Calculated properties

[r²SCAN on HSE06 geometries] monoclinic ZrO₂ [P2₁/c], C–N defect pair (CO–NO), charge 0, spin 1/2, on the O site with 4 Zr at a mean 2.21 Å and the O site with 3 Zr at a mean 2.09 Å, about C1 symmetry, nucleus: Zr with 5 O at 2.03 to 2.46 Å, 1 C at 2.13 Å and 1 N at 2.15 Å, 2.15 Å from the atom with the most spin (remark: this charge is never the stable one): quadrupole coupling eQVzz/h of ⁹¹Zr = -56.1 MHz, net spin on the atom (in its Voronoi cell) = 0.013 electrons
[r²SCAN+rVV10] initially bare ZrN(100), after adsorbing 28.6 O per nm², 0.84 nm² cell (remark: a rebuilt layer, which a real surface needn't reach; its electronic state is in doubt; the slab may be too thin): mean Bader charge before the modification (lifted surface Zr bonded to 5 O of the added atoms) = 1.99 e, mean Bader charge after the modification (lifted surface Zr bonded to 5 O of the added atoms) = 2.59 e, mean length of the intact back bonds to N before the modification (lifted surface Zr bonded to 5 O of the added atoms) = 2.294 Å, mean length of the intact back bonds to N after the modification (lifted surface Zr bonded to 5 O of the added atoms) = 2.070 Å
[r²SCAN+rVV10] clean Si(001)-(2×1) surface, band of the Ge-Si stretch of SiH bonded to two Cl and Ge (one mode per cell) at the reacting site after the step SiH2Cl2(g) → SiHCl2* + H* (at neighbouring atoms of two dimers in one row (bare Ge and bare Ge)), 2.4 nm² surface cell (remark: not checked against measurements; the product may have lower forms): infrared intensity (per cell, field normal to the surface) = 0.4 km/mol
[r²SCAN] amorphous phase of In-Ga-Zn-O with 2:3:1 cation stoichiometry, O atom (bonded to 3 Ga at 1.87 to 1.98 Å), no defects, quench #5 (remark: such values missed their lab check; a learned potential made the glass): quadrupole coupling C_Q of ¹⁷O = 3.95 MHz, field-gradient asymmetry η = 0.20
[PBE0-D3(BJ) on r²SCAN+rVV10 geometries] hydrogenated silicon-rich silicon nitride (SRN, a-SiN:H, H atomic fraction 13%) represented by Si₅₂N₅₆H₁₆, reaction Si-N + HCl → Si-Cl + H-N of one molecule with one Si-N bond, for one representative 1.71 Å Si–N bond, attacked Si coordinated by 4 N, leaving N by 3 Si, at 105° and 117° to the breaking bond (remark: barely checked against measurements; the glass is a bond-switching model; probably about 0.2 eV too low, to judge by coupled cluster on molecules; the attacked bond doesn't fully break): transition-state energy (relative to the free gas and the empty glass) = 2.04 eV, activation barrier (from the molecule's lowest state beside the bond) = 2.25 eV
[RPBE on rescaled PBEsol geometries] Ni [Fm3̄m], A-type step on the (111) surface, no reconstruction, monolayer-high (remark: the same calculation in r2SCAN+rVV10 missed its lab check): ratio of step energies (this one's per length to that of the B step (close-packed, with a triangular microfacet)) = 1.09, step formation energy per length (extrapolated to an isolated step from terraces 5.7 to 12.0 Å wide) = 142.1 meV/Å
[ωB97M-V/SMD//B3LYP-D4] aqueous-phase scission of the germanium–silicon bond in GeH₂(SiH₃)-SiH₃ (a molecular model for SiGe) by the HF₂⁻ ion, with 4 extra water molecules treated explicitly, 1 mol L⁻¹ etchant, direct pathway involving no adduct (remark: this method missed its lab check): electronic energy of the reactant complex relative to the separated reactants = -21.0 kJ/mol, electronic energy of the transition state relative to the separated reactants (Ge-F forms, Ge-Si breaks and H transfer) = 114.2 kJ/mol, electronic energy of the product complex relative to the separated reactants = -27.6 kJ/mol
[r²SCAN+rVV10] a bilayer of boron phosphide on WSSe (S-W-Se from the bottom) sliding from AbA Bc to AbA Ca stacking, sites lettered from the bottom, anions in capitals, strained to a common lattice (remark: not checked against measurements; only one of the two stackings is stable, so it can't switch): change in the electrostatic potential step (vacuum above minus below) = 15.3 mV, switchable 2D polarization (half the magnitude of the change in the vertical dipole per area) = 0.068 pC/m
[optB86b-vdW on r²SCAN geometries] CoSi₂ [Fm3̄m], vacancy-assisted In migration, substitutional on the Si site, paired with V_Si (remark: not checked against measurements; activation energies built on it missed their lab check): migration barrier (within the (1-11) plane) = 1.49 eV, upper bound on the migration barrier (in all three dimensions) = 1.50 eV, top of the highest hop in which the guest moves (above the lowest guest-vacancy pair) = 1.49 eV
[harmonic transition-state theory on RPBE//rev-vdW-DF2] reaction HI* → H* + I* on Ru(0001) precovered with 1.9 (Cp) per nm², supercell area of 1.59 nm² (remark: any barrier to entering the layer is left out): log10 of the reaction probability per collision from the gas (300 °C, if the layer doesn't block it) = -4.4
[CCSD(T)//ωB97X-D3(BJ)] gaseous HfF4(CO), name: carbonyltetrafluorohafnium (remark: not checked against measurements; DFT may falsely share the charge between the ion's pieces): adiabatic ionization energy (the cation is in loosely held pieces) = 12.49 eV
[RPBE//r²SCAN+rVV10] Br-terminated Ge(111) with one Br per top-layer Ge atom, etch step (*Ge)2GeBr2 + HF(g) → (*Ge)GeBr2F + *GeH (HF breaking the Ge-Ge back bond; once the site has reacted with 1 Br2), 1.25 nm² supercell (remark: not checked against measurements; an adsorbed atom starts beneath the surface; includes the strain of a crowded layer; its electronic state is in doubt; other bonds change too; the path was followed in a higher electronic state): reaction energy (from the separated reactants to the product) = -1.74 eV
[optB88-vdW//rev-vdW-DF2] step HCOOH* → HCOO* + H* on hfac-precovered Ir(211) (1.6 hfac/nm²), 1.82 nm² cell, hfac: hexafluoroacetylacetonate (remark: the same calculation in rev-vdW-DF2 missed its lab check on clean surfaces' barriers; any barrier to entering the layer is left out): energy of the transition state relative to the gas-phase reactant = -1.05 eV
[r²SCAN + one-dimensional multiphonon theory with HSE06 coupling] monoclinic HfO₂, N–Ta defect pair (NO–TaHf), O site type: 4 × Hf at mean 2.20 Å, spin polarization 0 μB at q = 0 and 1 μB at q = -1 (remark: from an extrapolated curve; such values missed their lab check badly, and real capture can be far faster): direct multiphonon capture cross-section at 300 K (electron capture at charge 0) = 8.2e-15 cm²
[HSE06] interstitial H in amorphous In-Mg-Zn oxide (In:Mg:Zn = 3:1:2) (remark: a learned potential made the glass; not checked against measurements): standard deviation over sites of the lowest single-hop barrier (charge +1, the proton moves to another O) = 0.23 eV
[r²SCAN] amorphous In-Ga-Zn oxide (In:Ga:Zn = 3:2:1), O atom (neighbours Ga at 2.02 Å (which has 5 O), In at 2.09 Å (5 O), In at 2.12 Å (4 O), In at 2.35 Å (6 O)), defect-free, quenched sample 5 (remark: not checked against measurements; a learned potential made the glass): initial-state O 1s binding-energy shift (relative to its element's mean in the defect-free film) = -0.08 eV
[LC-ωPBE-D3(BJ)/SMD//B3LYP-D4] SiH₃-SiH₃ + F⁻ in water, Si-Si bond cleavage (cluster model of silicon), 1 extra explicit H2O, 1 M etchant, associative mechanism (remark: this method missed its lab check; in ωB97M-V/SMD it lies below a neighboring minimum, so is no barrier from that side; with so few waters the separated reactants lie too high, so the etchant seems too reactive): Gibbs energy of the first transition state relative to the separated reactants (Si-F forms, 25 °C) = 26.8 kJ/mol
[r²SCAN+rVV10] ZnO (wurtzite), Cd content 8.33% of cation sites, film orientation (0001), +3% biaxial strain, Zn₄₄Cd₄O₄₈ simulation cell, one quasi-random structure: mean Born effective charge of Zn (perpendicular to c) = 2.14 e, mean Born effective charge of Zn (along c) = 2.13 e, mean Born effective charge of Cd (perpendicular to c) = 2.22 e, mean Born effective charge of Cd (along c) = 2.25 e, mean Born effective charge of O (perpendicular to c) = -2.15 e, mean Born effective charge of O (along c) = -2.14 e
[PBEsol on rescaled r²SCAN geometries] Au [Fm3̄m], N at an interstitial site (Nᵢ), most favorable site, N 4-fold coordinated to Au, μ_N referenced to NH₃ consumed and H₂ formed (remark: the same calculation in r2SCAN missed its lab check on heats of solution): solution energy (without zero-point energy) = 4.86 eV, solution energy (with zero-point energy from r2SCAN) = 4.44 eV
[PBEsol + non-self-consistent spin-orbit coupling on rescaled r²SCAN geometries] Ru₂Al₃ [I4/mmm], unsupported 1.26-nm-thick nanosheet with (101) faces, made, 21 atomic layers, symmetric Al termination, as-cut d_12 = 0.58 Å to the subsurface Al layer: density of states at the Fermi level = 0.342 states/(eV atom)
[rev-vdW-DF2] Ru(CH2C(CH)CH2)(CO)3 adsorbed on Al/Ru-terminated RuAl(110) (remark: a ligand is bound by another atom than usual): shortest bond from adsorbate Ru to surface Al = 2.56 Å, shortest bond from adsorbate Ru to surface Ru = 2.74 Å, shortest bond from adsorbate C to surface Ru = 1.97 Å, shortest bond from adsorbate C to surface Al = 2.22 Å, shortest bond from adsorbate O to surface Ru = 2.30 Å, longest Ru-C bond length within the adsorbate = 2.53 Å
[r²SCAN+rVV10//rev-vdW-DF2] elementary step SiFCH₃* + * → CH₃* + SiF* on Si-terminated Mo₅Si₃(110) (remark: not checked against measurements): reaction energy (each species adsorbed separately) = 0.35 eV
[r²SCAN+rVV10//rev-vdW-DF2] surface reaction Si₃H₈* → SiH₃SiH₂* + SiH₃* over Si-terminated tetragonal WSi₂(112) pre-covered by 14.5 Si atoms per square nanometre, supercell area of 1.24 nm² (remark: the same calculation in rev-vdW-DF2 missed its lab check on clean surfaces' barriers; the surface itself rearranges; the layer rearranges into a lower form than its reference; an adsorbed state may be short-lived; the search may have missed a lower arrangement of the layer): activation barrier from the adsorbed reactant = 0.97 eV
[HSE06 on r²SCAN geometries] amorphous phase of In-Ga-Zn-O with 1:1:4 cation stoichiometry, O atom (bonded to 1 In, 1 Ga and 2 Zn at 1.85 to 2.09 Å), no defects, quench #6 (remark: such values missed their lab check; a learned potential made the glass): quadrupole coupling C_Q of ¹⁷O = 2.42 MHz